chromium antimony trisulfide (CrSbS3) (space group Pnma), (001) surface plane, 12.5 Å thick film / r2SCAN+rVV10 / magnetization M: 0.60 μ_B/atom
ZrSnBr6 (space group C2/m) / GW (G₀W₀@r2SCAN) / calculated lowest direct band-gap energy E_dir: 3.234 eV
CaK8Se9 (space group P1), closely spaced impurity pair / HSE / calculated largest spacing between adjacent energy levels near the Fermi level: 0.426 eV / calculated HOMO-LUMO energy gap ΔE_HL: 0.000 eV
Fe4YSi2 (space group P4_2/mnm), (100) surface plane, 10.5 Å thick film / HSE / magnetization M: 1.38 μ_B/atom
ordered CdS0.2Se0.4Te0.4 (space group Cm) / r2SCAN+D4 / harmonic mean of the directional hole effective masses: 0.241 m_0
Rb3FeO3 (space group C2/m) / r²SCAN / highest spin moment of any atom: 3.673 μ_B
GaAl3P3Bi (space group Cm) / r²SCAN / calculated E_gap: 0.00 eV
GaAg5Ba6 (space group C2/m), neutral missing Ba atom (V_Ba) (14-fold site), supercell of 24 atoms / r²SCAN (remark: doubtful: the cell, or its vacuum, may be too small for this result) / average outward relaxation of the first-neighbor shell around the defect: 0.096 Å / maximum change in position of a host atom: 1.051 Å